Calculated properties

the BH$_2$OH adsorbate on Mo(111) was studied in rev-vdW-DF2, where its shortest interfacial B–Mo bond, adsorbate B to surface Mo equals 2.41 Å, its shortest interfacial H–Mo bond, adsorbate H to surface Mo equals 1.91 Å, its shortest interfacial O–Mo bond, adsorbate O to surface Mo equals 2.19 Å, its length of the B–H bond in the adsorbed state equals 1.32 Å, its length of the B–O bond in the adsorbed state equals 1.53 Å and its length of the O–H bond in the adsorbed state equals 0.98 Å.